rev-vdW-DF2 run on Al4Ir5W(110) slab in P4/mmm, tetragonal, 6.2 Å thick finished: near-Fermi-level density of states (DOS, window half-width ≈ 0.2 eV) = 0.646 states/eV per atom
BEEF-vdW run on BaPdGa, (110) film, about 10 Å thick (on the ordered crystal's own axes), with La for the outermost Ba finished: near-Fermi-level density of states (DOS, window half-width ≈ 0.2 eV) = 0.703 states/eV per atom
LDA+SOC run on C2UW(001) slab in Pnma, orthorhombic, 11.0 Å thick finished: near-Fermi-level density of states (DOS, window half-width ≈ 0.2 eV) = 1.349 states/eV per atom
r²SCAN run on CoNiPt2, (100) slab, ~9 Å thick ({110} of the parent tetragonal lattice), outermost Pt replaced by Sn finished: near-Fermi-level density of states (DOS, window half-width ≈ 0.2 eV) = 0.687 states/eV per atom, near-EF spin polarization = -42.92 %, maximum site-projected spin moment = 2.194 μ_B